DFT results

HSE06 run on ZrO2 (zirconia) in No. 29, substitutional sodium impurity at the zirconium site (Na_Zr), atoms exchanged with reservoirs of the pure elements (remark: a hybrid suits this metal reservoir poorly; not checked against measurements) finished: defect formation energy at mid-gap = 7.28 eV, most stable charge state with the Fermi level at midgap = -3 e, formation energy at the VBM for charge state 0 = 11.45 eV, formation energy at the VBM for charge state -1 = 12.53 eV, formation energy at the VBM for charge state -3 = 15.57 eV